First-principles data

According to r2SCAN+rVV10, monoclinic Ba₂InPPb (space group P2₁/m) has a mean Bader charge (Ba) of 1.31 e, a mean Bader charge (In) of 0.01 e, a mean Bader charge (Pb) of -1.07 e and a mean Bader charge (P) of -1.56 e.

According to DFT-r2SCAN, hexagonal AgMnS₂ (space group P6₃/mmc) has a states at the Fermi level of 0.50 per eV per atom.

According to DFT-r2SCAN, monoclinic Ag₃S₃Te (space group P2₁/m) has a volume of 23 Å³/atom.

According to DFT-HSE06, rhombohedral DyNaSSe (space group R3m) (remark: 4f levels left out) has a calculated least direct gap of 3.74 eV.

At the DFT-r2SCAN level, orthorhombic As₂Sn₂Ti₅ (space group Cmce) shows a colour CIELAB (L*) of 73, a colour CIELAB (a*) of 0.00, a colour CIELAB (b*) of 1 and a colour CIELAB (C*) of 1.

At the DFT-r2SCAN level, tetragonal Al₂GaTa (space group I4/mmm) shows a mean Bader basin volume (Ta) of 20.6 Å³, a mean Bader basin volume (Ga) of 16.9 Å³ and a mean Bader basin volume (Al) of 12.5 Å³.

At the DFT-r2SCAN level, tetragonal CuHfIr₂ (space group P4/mmm) shows a shear modulus of 107 GPa, a Young's modulus of 281 GPa, a Poisson ratio of 0.31, a density of 17.5 g/cm³, a hydrostatic bulk modulus of 245 GPa and a universal anisotropy index of 0.31.

According to DFT-r2SCAN, trigonal MgNpO₆Y (space group P3̄1c) has a volume of 13 Å³/atom.